DFT results

Formula	Space group	System	Method	Mean phonon Γ/ω at 300 K (r2SCAN BTE) [%]
ZrPt8	I4/mmm	temperature: 300	Boltzmann equation in r2SCAN	1.16